Task: estimate the r2SCAN result for ScCoRu in Imma, orthorhombic.
Answer: 3d-projected local density of states at the Fermi level per eV per scandium atom 0.34, 3d-projected local density of states at the Fermi level per eV per cobalt atom 0.44 and 4d-projected local density of states at the Fermi level per eV per ruthenium atom 0.50